Simulation summary

Compound; Symmetry; Case; Method; Result
C12H18; P-1; -; r2SCAN and r2SCAN+rVV10; max. polar LO freq. 3124 cm^-1
SrCaZnN2; I4mm; CB electrons; HSE06 + SOC; "Seebeck coefficient at 900 K and a carrier concentration of 1e+18 cm⁻³ -749 μV K⁻¹; Seebeck coefficient at 900 K and a carrier concentration of 1e+19 cm⁻³ -552 μV K⁻¹; Seebeck coefficient at 900 K and a carrier concentration of 1e+20 cm⁻³ -362 μV K⁻¹; Seebeck coefficient at 900 K and a carrier concentration of 1e+21 cm⁻³ -196 μV K⁻¹"
BiZrTaO6; P-31c; -; DFT (r2SCAN); "αe 2.57; electron polaron binding energy 173 meV; electron polaron effective mass 1.5 m_e; Fröhlich polaron coupling constant for holes 2.08; binding energy E_pol of a hole polaron 138 meV; m* (hole polaron) 0.86 m_e"
Sr2AgF8; Immm; at 300 K; DFT (r2SCAN); "lattice thermal conductivity κL in the a direction 1.7 W m⁻¹ K⁻¹; lattice contribution to the b-axis thermal conductivity 1.9 W m⁻¹ K⁻¹; c-axis phonon thermal conductivity kph 1.4 W m⁻¹ K⁻¹"